First-principles data

Calculations on Pt$_{2}$Se$_{3}$Te (P1, no. 1) with r²SCAN+D3(BJ) yield a lattice parameter a of 3.818 Å, a unit-cell edge length b of 6.421 Å, a unit-cell parameter c of 6.423 Å, a density ρ of 9.614 g/cm3, a ⟨d$_{NN}$⟩ of 2.543 Å and an average distance from Se to its 3 nearest neighbors of 2.538 Å.

Calculations on S substituting for Bi in Ca4Bi2O (I4/mmm) (1 in 10) with DFT-r2SCAN yield a theoretical widest band gap in the vicinity of the Fermi level of 1.353 eV and a theoretical energy gap between occupied and unoccupied states of 0.000 eV.

Calculations on a (110) slab of Pt$_{3}$Cu (P4/mmm, no. 123) (7.7 Å thick layer) with vdW-DF2 (remark: doubtful: it includes the strain energy of another functional's geometry) yield a surface energy σ of 1.18 J/m^2.

Calculations on an antimony substitutional on cobalt (Sb$_{Co}$) in dicobalt boride (I4/mcm, no. 140) (1 in every 16 substituted) with DFT-r2SCAN yield a lattice parameter a of 5.020 Å, a unit-cell parameter c of 4.266 Å, an avg. dopant–NN distance (15 neighbors) of 2.556 Å and a relative variation of the volume per atom of 4.151 %.

Calculations on a neutral missing selenium atom (V$_{Se}$) (site 4 of 4) in a sheet of Hf$_{3}$TaSe$_{8}$ (36-atom cell, μ$_{i}$ = μ$_{i}$(pure element)) with PET-MAD-S 1.6 (machine-learned potential) yield an E$_{form}$ of 3.09 eV.

Calculations on a slab model of the (100) surface of iridium(IV) oxide (slab thickness of about 9 Å) with DFT-PBEsol yield a work function of 6.30 eV.

Calculations on an antimony substitutional on arsenic (Sb$_{As}$) in a sheet of AsP (1 in every 16 substituted) with DFT-HSE06 yield a substitution energy E$_{sub}$ of 0.25 eV.

With optB88-vdW, we obtain for the (110) surface of Zr2AuB2 (Cmmm) (6.1 Å film) (remark: doubtful: it includes the strain energy of another functional's geometry) a surface energy σ of 2.66 J/m^2.